When Mg5Se4Te (I4/m) is calculated with r2SCAN (remark: doubtful), the average electron effective mass is 0.29 m0. We ran TASK on Te₂SeSO₈ (Cm) (+1% uniaxial deformation along [010], cell otherwise fixed) and found that its average electron effective mass is 0.56 m0. We ran r2SCAN+rVV10 on WS₂ (P-6m2) and found that its average electron effective mass is 0.64 m0. When C₁₀H₂I₂O₂S₂ (P2₁/c) is calculated with rVV10, the average electron effective mass is 2.42 m0.